Calculated properties

amorphous Ga-Zn-O with Ga:Zn = 1:5, O atom (neighbours Zn at 1.87 Å (which has 4 O), Zn at 1.91 Å (4 O), Zn at 2.01 Å (4 O), Zn at 2.02 Å (4 O)), pristine, quenched model 6, 1 eV broadening, energies calibrated against the measured ZnO peak | LAK with a full core hole on r²SCAN geometries (remark: not checked against measurements; a learned potential made the glass) | O K-edge XANES peak height (absolute cross section, peak 1 of 2) 1.09 Mb | O K-edge XAS peak cross-section (peak 2 of 2) 0.48 Mb
amorphous In-Ga-Zn-O (In:Ga:Zn = 1:4:1), O atom (of a hydroxyl; neighbours Ga at 1.87 Å (which has 5 O), Ga at 1.98 Å (5 O); H at 0.964 Å; 0.96 Å from the defect) at interstitial H (charge +1; as a hydroxyl; nearest metals Ga at 2.5 Å, Ga at 2.5 Å, Ga at 2.8 Å, Ga at 2.8 Å and In at 3.0 Å), broadened by 1 eV, energy scale aligned to the experimental peak of ZnO | r²SCAN with a full core hole (remark: not checked against measurements; a learned potential made the glass) | O K-edge XANES peak height (absolute cross section, peak 1 of 2) 1.59 Mb | O K-edge XAS peak cross-section (peak 2 of 2) 0.53 Mb
reduced-density amorphous InGaZnO4 (ρ = 4.75 g cm⁻³), O atom (neighbours In at 2.13 Å (which has 4 O), In at 2.13 Å (5 O), Zn at 2.17 Å (4 O), In at 2.27 Å (5 O); 2.28 Å from the defect) at an O vacancy (charge +2; the missing O was bonded to 3 In and 1 Ga; nearest metals In at 2.4 Å, In at 2.6 Å, Ga at 2.7 Å, In at 3.0 Å and Zn at 3.6 Å), broadened by 1 eV, energy scale aligned to the experimental peak of ZnO | r²SCAN with half a core hole (remark: not checked against measurements; a learned potential made the glass; the structure isn't a minimum in HSE06; includes a lasting rearrangement of the glass) | O K-edge XANES peak height (absolute cross section, peak 1 of 3) 1.06 Mb | O K-edge XAS peak cross-section (peak 2 of 3) 0.91 Mb | maximum cross-section of the 3rd of 3 peaks in the O K-edge absorption spectrum 0.73 Mb
amorphous In-Ga-O with In:Ga = 1:2, O atom (neighbours Ga at 1.86 Å (which has 4 O), Ga at 1.89 Å (4 O), In at 2.17 Å (6 O)), pristine, quenched model 7, 1 eV broadening, energies calibrated against the measured ZnO peak | r²SCAN with a full core hole (remark: not checked against measurements; a learned potential made the glass) | O K-edge XANES peak height (absolute cross section, peak 1 of 3) 1.24 Mb | O K-edge XAS peak cross-section (peak 2 of 3) 0.86 Mb | maximum cross-section of the 3rd of 3 peaks in the O K-edge absorption spectrum 0.94 Mb
amorphous In-Ga-O with In:Ga = 3:1, O atom (neighbours Ga at 2.04 Å (which has 5 O), In at 2.15 Å (6 O), In at 2.18 Å (6 O), In at 2.22 Å (6 O)), pristine, quenched model 5, 1 eV broadening, energies calibrated against the measured ZnO peak | r²SCAN with half a core hole (remark: not checked against measurements; a learned potential made the glass) | O K-edge XANES peak height (absolute cross section, peak 1 of 3) 1.21 Mb | O K-edge XAS peak cross-section (peak 2 of 3) 0.65 Mb | maximum cross-section of the 3rd of 3 peaks in the O K-edge absorption spectrum 0.97 Mb